Calculated properties

PBEsol predicts that the band of the C-C stretch of CH bonded to two C and Ru (mixed with the bend of CH bonded to two C and Ru; the higher in wavenumber of 2 such; 2 modes per cell) at the reacting site before the step O-Ru(C5H5)* + H2O → O-Ru(OH)* + CpH (earlier: RuCp2 binds at O-H and loses Cp as CpH) on α-cristobalite SiO2(101) with a single-silanol density of 4.9 nm⁻² (in-plane cell area of 1.6 nm²) (remark: not checked against measurements; rough, from few k-points) has an infrared intensity (per cell, summed over both in-plane directions) of 2.5 km/mol.